Simulation summary

cubic indium(II) telluride (Fm-3m) | r2SCAN | room-temperature resistivity: 25.0 μΩ-cm
hexagonal Ta2V3Si (P63/mmc) | PBEsol + SOC | room-temperature resistivity: 67.0 μΩ-cm
FePd5 (Cmmm) | PBEsol | room-temperature resistivity: 5.2 μΩ-cm
tetragonal BaRuP (P4/nmm) | r2SCAN | room-temperature resistivity: 46.0 μΩ-cm
hexagonal ErPdIn (P-62m) | r2SCAN | room-temperature resistivity: 48.0 μΩ-cm
AlB2-type TaB2 (P6/mmm) | PBEsol + SOC | room-temperature resistivity: 10.0 μΩ-cm [experiment: resistivity 14 μΩ cm]
hexagonal Ti2SbP (P63/mmc) | r2SCAN | room-temperature resistivity: 31.0 μΩ-cm
hexagonal Y3Mg7Ru (P63/mmc) | r2SCAN | room-temperature resistivity: 36.0 μΩ-cm